{"formula": "SiH(NMe2)3 adsorbed on bare monoclinic ZrO2(-111)", "case": "coverage 0.75 per nm², intact", "xc": "RPBE-D3//r2SCAN+rVV10", "remark": "not checked against measurements", "adsorption energy, defined as E(adsorbate/surface) − E(surface) − E(free adsorbate) [eV]": -1.41}
{"formula": "ZnEt2 adsorbed on hydroxylated anatase TiO2(001), with 4.7 terminal OH per nm²", "case": "coverage 0.78 per nm², intact", "xc": "RPA@PBEsol//r2SCAN+rVV10", "remark": "not checked against measurements; the real surface's reconstruction is left out", "adsorption energy, defined as E(adsorbate/surface) − E(surface) − E(free adsorbate) [eV]": -0.52}
{"formula": "NO surface species on an WSi2(112) slab (tetragonal, Si-terminated)", "xc": "rev-vdW-DF2", "remark": "this method missed its lab check; the surface itself rearranges", "energy of adsorption (negative = exothermic) [eV]": -2.66, "ΔEf (vs. NH3(g), H2O(g), H2(g)) [eV]": 1.55}
{"formula": "PF3 on CO/Ru(0001) at a precoverage of 5.7 CO/nm²", "case": "slab cell with a surface area of 1.59 nm²", "xc": "optB88-vdW//rev-vdW-DF2", "remark": "the same calculation in rev-vdW-DF2 missed its lab check on clean surfaces", "energy of adsorption (negative = exothermic) [eV]": -1.66}
{"formula": "GeEt4 adsorbed on α-cristobalite SiO2(101) with 4.9 single silanols per nm²", "case": "molecular adsorption, coverage 0.61 nm⁻²", "xc": "HSE06-D3//r2SCAN+rVV10", "remark": "the same calculation in r2SCAN+rVV10 missed its lab check", "adsorption energy, defined as E(adsorbate/surface) − E(surface) − E(free adsorbate) [eV]": -0.69}
{"formula": "SiHCl3 on CsCl-structured RuSi(110), mixed Ru/Si termination", "xc": "optB88-vdW//rev-vdW-DF2", "remark": "the same calculation in rev-vdW-DF2 missed its lab check; some starts fell apart, so it may be short-lived", "energy of adsorption (negative = exothermic) [eV]": -0.43, "ΔEf (vs. HCl(g), SiH4(g), H2(g)) [eV]": -2.92}
{"formula": "CO adsorbed on hydroxylated wurtzite ZnO(0001), with 5.6 bridging OH per nm²", "case": "coverage 0.92 per nm², intact", "xc": "HSE06-D3//r2SCAN+rVV10", "remark": "not checked against measurements; the slab has an unscreened polarization field; a bond of the surface opens", "adsorption energy, defined as E(adsorbate/surface) − E(surface) − E(free adsorbate) [eV]": -0.90}
{"formula": "HfCp(NMe2)3 adsorbed on bare amorphous InGaZnO4", "case": "molecular adsorption, coverage 0.86 nm⁻²", "xc": "HSE06-D3//r2SCAN+rVV10", "remark": "not checked against measurements; one small patch, and a learned potential made the glass", "adsorption energy, defined as E(adsorbate/surface) − E(surface) − E(free adsorbate) [eV]": -3.53}
{"formula": "Co(CO)3(NO) on clean Co(0001)", "case": "molecular adsorption, coverage 1.19 nm⁻²", "xc": "vdW-DF2", "remark": "the same calculation in r2SCAN+rVV10 missed its lab check", "adsorption energy, defined as E(adsorbate/surface) − E(surface) − E(free adsorbate) [eV]": -1.16}
{"formula": "CHCOH(ads) on Cu(111)", "xc": "optB88-vdW//rev-vdW-DF2", "remark": "the same calculation in rev-vdW-DF2 missed its lab check", "energy of adsorption (negative = exothermic) [eV]": -1.86, "ΔEf (vs. CH4(g), H2O(g), H2(g)) [eV]": 3.57}
{"formula": "H2 adsorbed on TiN(111), with a full layer of NH in the places of the next N", "case": "coverage 1.08 per nm², intact", "xc": "vdW-DF2", "remark": "not checked against measurements; an idealized termination", "adsorption energy, defined as E(adsorbate/surface) − E(surface) − E(free adsorbate) [eV]": -0.07}
{"formula": "BI3 adsorbed on Mo(110)", "xc": "r2SCAN+rVV10//rev-vdW-DF2", "remark": "the same calculation in rev-vdW-DF2 missed its lab check; some starts fell apart, so it may be short-lived", "energy of adsorption (negative = exothermic) [eV]": -1.71, "ΔEf (vs. HI(g), BH3(g), H2(g)) [eV]": -3.38}
{"formula": "SiHCl3 on the bare (010) surface of orthorhombic NiSi (Pnma, b the shortest lattice parameter)", "case": "molecular adsorption, coverage 0.89 nm⁻²", "xc": "r2SCAN+rVV10", "remark": "not checked against measurements; the thin slab distorts; the surface is metastable, as it has a lower form; at best metastable, as a reacted form is lower in r2SCAN+rVV10", "adsorption energy, defined as E(adsorbate/surface) − E(surface) − E(free adsorbate) [eV]": -1.48}
{"formula": "MoOCl on the Mo/Si-terminated (110) surface of tetragonal MoSi2", "xc": "RPBE//rev-vdW-DF2", "remark": "the same calculation in rev-vdW-DF2 missed its lab check", "energy of adsorption (negative = exothermic) [eV]": -4.10, "formation energy w.r.t. Mo(s) + HCl(g) + H2O(g) + H2(g) [eV]": -1.35}
{"formula": "Mo(CO)6 on β-Si3N4(0001) (6.0 F/nm², 6.0 NH/nm²)", "case": "molecular adsorption, coverage 0.67 nm⁻²", "xc": "RPA+rSE@PBEsol//r2SCAN+rVV10", "remark": "not checked against measurements", "adsorption energy, defined as E(adsorbate/surface) − E(surface) − E(free adsorbate) [eV]": -0.51}
{"formula": "InCp adsorbed on hydroxylated bixbyite In2O3(111), with 3.4 bridging OH per nm²", "case": "molecular adsorption, coverage 0.56 nm⁻²", "xc": "RPBE-D3//r2SCAN+rVV10", "remark": "not checked against measurements", "adsorption energy, defined as E(adsorbate/surface) − E(surface) − E(free adsorbate) [eV]": -0.76}
{"formula": "SiCl3F surface species on a NbSi2(10-12) slab with silicon termination", "xc": "RPBE//rev-vdW-DF2", "remark": "the same calculation in rev-vdW-DF2 missed its lab check", "energy of adsorption (negative = exothermic) [eV]": 0.21, "formation energy referenced to gas-phase HF, SiH4, HCl and H2 [eV]": -3.00}
{"formula": "Si-precovered Rh(111) (9.9 Si per nm²) with adsorbed SiH4", "case": "slab cell with a surface area of 1.01 nm²", "xc": "rev-vdW-DF2", "remark": "this method missed its lab check on clean surfaces", "energy of adsorption (negative = exothermic) [eV]": -0.23}
{"formula": "ring species cyclo[C(CH2CH3)(SiI3)CHCHCHCH] adsorbed on Si-terminated IrSi(011), axes ordered b < a < c", "xc": "RPBE//rev-vdW-DF2", "remark": "the same calculation in rev-vdW-DF2 missed its lab check", "energy of adsorption (negative = exothermic) [eV]": -0.06, "formation energy referenced to gas-phase CH4, SiH4, HI and H2 [eV]": 6.50}
{"formula": "TiCl4 on clean Pd(111)", "case": "molecular adsorption, coverage 0.95 nm⁻²", "xc": "r2SCAN+rVV10", "remark": "this method missed its lab check", "adsorption energy, defined as E(adsorbate/surface) − E(surface) − E(free adsorbate) [eV]": -2.22}
{"formula": "SiH2(NMe2)2 adsorbed on bare C54-TiSi2(001)", "case": "coverage 0.64 per nm², intact", "xc": "rev-vdW-DF2", "remark": "not checked against measurements; the thin slab distorts; the surface is metastable, as it has a lower form", "adsorption energy, defined as E(adsorbate/surface) − E(surface) − E(free adsorbate) [eV]": -1.98}
{"formula": "SiH3(NiPr2) precursor or reactant on a fluorinated monoclinic HfO2(-111) surface with 18.3 fluorine atoms per nm²", "case": "molecular adsorption, coverage 0.76 nm⁻²", "xc": "ωB97M-V//r2SCAN+rVV10", "remark": "not checked against measurements; the surface is metastable, as it has a lower form; a bond of the surface opens", "adsorption energy, defined as E(adsorbate/surface) − E(surface) − E(free adsorbate) [eV]": -0.90}
{"formula": "Al(CH3)3 surface species on an Al3Ta(110) slab with aluminum termination", "xc": "optB88-vdW//rev-vdW-DF2", "remark": "the same calculation in rev-vdW-DF2 missed its lab check; some starts fell apart, so it may be short-lived", "energy of adsorption (negative = exothermic) [eV]": -1.12, "E_form (ref. Al(s), CH4(g), H2(g)) [eV]": 0.70}
{"formula": "HfCl4 adsorbed on Si(111)-(1×1)-Cl with monolayer Cl termination of the top Si atoms", "case": "molecular adsorption, coverage 0.87 nm⁻²", "xc": "ωB97M-V//r2SCAN+rVV10", "remark": "not checked against measurements", "adsorption energy, defined as E(adsorbate/surface) − E(surface) − E(free adsorbate) [eV]": -0.39}
{"formula": "H2S adsorbed on fluorinated MgO(111), with 13.1 bridging F per nm²", "case": "molecular adsorption, coverage 1.09 nm⁻²", "xc": "ωB97M-V//r2SCAN+rVV10", "remark": "not checked against measurements", "adsorption energy, defined as E(adsorbate/surface) − E(surface) − E(free adsorbate) [eV]": -0.14}
{"formula": "ZrCp(NMe2)3 adsorbed on 4H-SiC(0001), with one H on each top Si atom", "case": "molecular adsorption, coverage 1.02 nm⁻²", "xc": "r2SCAN+rVV10", "remark": "not checked against measurements", "adsorption energy, defined as E(adsorbate/surface) − E(surface) − E(free adsorbate) [eV]": -0.61}
{"formula": "CoCp(CO)2 adsorbed on amorphous Al2O3 with 7.2 F per nm²", "case": "molecular adsorption, coverage 0.90 nm⁻²", "xc": "RPBE-D3//r2SCAN+rVV10", "remark": "not checked against measurements; one small patch, and a learned potential made the glass; the surface is metastable, as it has a lower form; a bond of the surface opens", "adsorption energy, defined as E(adsorbate/surface) − E(surface) − E(free adsorbate) [eV]": -1.15}
{"formula": "Si(nPr)(OMe)3 adsorbed on bare RuO2(110)", "case": "coverage 0.85 per nm², intact", "xc": "vdW-DF2", "remark": "the same calculation in r2SCAN+rVV10 missed its lab check", "adsorption energy, defined as E(adsorbate/surface) − E(surface) − E(free adsorbate) [eV]": -2.27}
{"formula": "CH3 on the Al/Sc-terminated (111) surface of Al3Sc", "xc": "r2SCAN+rVV10//rev-vdW-DF2", "remark": "the same calculation in rev-vdW-DF2 missed its lab check", "energy of adsorption (negative = exothermic) [eV]": -2.07, "ΔEf [CH4(g)/H2(g) reference] [eV]": 0.28}
{"formula": "RuO4 on an initially clean (111) surface of Cu2O", "case": "molecular adsorption, coverage 0.81 nm⁻²", "xc": "ωB97M-V//r2SCAN+rVV10", "remark": "not checked against measurements; partly dissociated, with a bond stretched by over 18%; a bond of the surface opens", "adsorption energy, defined as E(adsorbate/surface) − E(surface) − E(free adsorbate) [eV]": -1.85}
{"formula": "NMe3 adsorbed on diamond(100)-(2×1), with one H on each dimer atom", "case": "molecular adsorption, coverage 0.99 nm⁻²", "xc": "HSE06-D3//r2SCAN+rVV10", "remark": "not checked against measurements", "adsorption energy, defined as E(adsorbate/surface) − E(surface) − E(free adsorbate) [eV]": -0.36}
{"formula": "AsH3 adsorbed on bare NiAl(110)", "case": "coverage 1.08 per nm², intact", "xc": "r2SCAN+rVV10", "remark": "this method missed its lab check; at best metastable, as a reacted form is lower in r2SCAN+rVV10", "adsorption energy, defined as E(adsorbate/surface) − E(surface) − E(free adsorbate) [eV]": -0.75}